crystal & space group & system & functional & remark & result \\
\hline
monoclinic Sn$_{3}$Ge$_{2}$SiN$_{8}$ & No. 8 & neutral $\mathrm{Ge_{Sn}}$ (4-fold site), 28-atom cell & vdW-DF2 & - & calculated maximum gap around the Fermi energy 0.583 eV; calculated occupied-unoccupied gap 0.583 eV \\
tetragonal Ga$_{3}$BP$_{4}$ & No. 115 & $\mathrm{Sn_{Ga}}$ (site 2 of 2), 1 in 12 & TASK & doubtful: the moment doesn't fit the electron count, so bands are partly filled on this k-mesh & total magnetic moment per cell 0.555 Bohr magnetons; largest on-site spin moment 0.026 Bohr magnetons \\
R-phase bismuth iron oxide & - & $\mathrm{Sc_{Fe}}$, 1 in 8 & r2SCAN & - & a 5.602 angstrom; length of lattice vector c 13.96 angstrom; average distance from the dopant site to its 6 nearest neighbors 2.099 angstrom; relative change in volume per atom 1.516 % \\
monoclinic TiSnPt$_{2}$Se$_{8}$ & No. 8 & 2D slab, 2 layers & r2SCAN+D3(BJ) & - & valence band maximum below the vacuum level 5.58 eV \\
hexagonal Ni$_{3}$Fe & No. 194 & (0001) surface, 8.0 Å film & r2SCAN+rVV10 & - & surface energy γ 2.54 J m⁻² \\
AuBa2Te2F2 & P-4m2 & I incorporated on the Te sublattice, 1 of 8 replaced & r2SCAN & - & substitutional energy -1.37 eV \\
CoIn2O4 & Fd-3m & - & HSE06 & - & calculated occupied-unoccupied gap 2.138 eV; largest on-site spin moment 2.657 Bohr magnetons \\
Au5Ag2Al & Pbam & - & PBEsol & - & a 5.604 angstrom; lattice constant b 11.18 angstrom; length of lattice vector c 4.253 angstrom; mass density 15.30 g/cm^3; average nearest-neighbor distance ⟨d$_{NN}$⟩ 2.710 angstrom; minimum atomic pair distance r$_{min}$ 2.651 angstrom \\
Ti3Fe2Pd & P4/mmm & - & PBEsol & - & E$_{f}$ -0.49 eV atom⁻¹ \\
orthorhombic Sr$_{2}$Pd & No. 62 & - & r2SCAN & - & a 8.366 angstrom; lattice constant b 4.794 angstrom; length of lattice vector c 9.799 angstrom; mass density 4.761 g/cm^3; average nearest-neighbor distance ⟨d$_{NN}$⟩ 3.203 angstrom; minimum atomic pair distance r$_{min}$ 3.113 angstrom \\
VNbO4 & Pbcn & (010) surface, 5.7 Å film & r2SCAN & - & conduction band minimum below the vacuum level 4.69 eV \\
monoclinic UVMoO$_{6}$ & No. 8 & - & PBEsol & - & E$_{f}$ -2.49 eV atom⁻¹ \\